Computed values

compound; space group; theory; remark; offset of the lowest direct gap above the band gap computed with DD-r²SCANH [eV]
Pb3ZnNb2O9; Cm; DD-r²SCANH with spin-orbit coupling; -; 0.21
nadorite (PbSbO₂Cl); -; DD-r²SCANH with spin-orbit coupling; -; 0.00
Ba₃GeO₅; P4/ncc; DD-r²SCANH with spin-orbit coupling; -; 0.00
Mg₂CdZn₂Se₅; Imm2; DD-r²SCANH with spin-orbit coupling; -; 0.00
W3MoSe8; P-6m2; DD-r²SCANH with spin-orbit coupling; -; 0.07
FER-type zeolite SiO₂; Immm; DD-r²SCANH; -; 0.00
AgGaTeSe; I2₁2₁2₁; DD-r²SCANH with spin-orbit coupling; -; 0.00
ZnBeSi₂N₄; I-4; DD-r²SCANH with spin-orbit coupling; -; 0.17
TeOF₂; P2₁; DD-r²SCANH with spin-orbit coupling; -; 0.02
Ruddlesden–Popper Sr₄Ti₃O₁₀; -; DD-r²SCANH with spin-orbit coupling; -; 0.32
CdAlAsTe; R3m; DD-r²SCANH with spin-orbit coupling; -; 0.00
Ag₂ZrTeO₆; R-3; DD-r²SCANH with spin-orbit coupling; -; 0.11
La₂ReO₅; I4/m; DD-r²SCANH with spin-orbit coupling; -; 0.01
Bi₂OF₄; C2/c; DD-r²SCANH with spin-orbit coupling; -; 0.05
Ge₃As₂P; C2/m; DD-r²SCANH with spin-orbit coupling; -; 0.03
BaHfSi3O9; P-6c2; DD-r²SCANH with spin-orbit coupling; -; 0.20
wurtzite MgTe; P6₃mc; DD-r²SCANH with spin-orbit coupling; -; 0.00
TlGaF₆; R-3; DD-r²SCANH with spin-orbit coupling; -; 0.01
ordered Mg₀.₅Cd₀.₅Se; P-4m2; DD-r²SCANH with spin-orbit coupling; -; 0.00
Mg₂HgSe₃; Cc; DD-r²SCANH with spin-orbit coupling; -; 0.00
Sr3SiO5; P4/ncc; DD-r²SCANH with spin-orbit coupling; -; 0.02
RbPrCdTe₃; Cmcm; DD-r²SCANH; 4f levels left out; 0.09
AgZn2AlSe4; I-42m; DD-r²SCANH with spin-orbit coupling; -; 0.00
NaLuCl₄; Pbcn; DD-r²SCANH with spin-orbit coupling; -; 0.06